DFT results

Within r2SCAN+rVV10, Bi2CdMg2 (P2/m, #10) is found to have a volume of 27.8 Å³ per atom.